r2SCAN gives ScPd3Ga2 (P-3m1) a reflectance (450 nm) of 38 %, a reflectance (550 nm) of 44 %, a reflectance (633 nm) of 49 % and a reflectance (650 nm) of 51 %.

r2SCAN shifted to the HSE06 gap predicts that Ba3GdRu2O9 (P63/mmc) has a refractive index at 589 nm (across c) of 2.29 and a refractive index at 589 nm (along c) of 3.03.